Computed values

Formula  Symmetry  Case  Method  Remark  Result
orthorhombic NbY3O7  Cmcm  -  DFT (r2SCAN)  doubtful  electron band mass 1.89 m0
monoclinic GeSiN2O  P2_1  -  HSE06@PBE  -  calculated direct band gap 5.400 eV
hexagonal WN  P6_3/mmc  neutral W vacancy defect (Vac(W)) (site 2 of 2), supercell of 32 atoms  DFT (PBEsol)  -  electronic density of states near the Fermi level (within about 0.4 eV) 0.316 states/eV per atom
ScZnInO4  R3m  (11-20) surface, 8.5 Å film  hybrid DFT (HSE06)  -  ionization energy 6.31 eV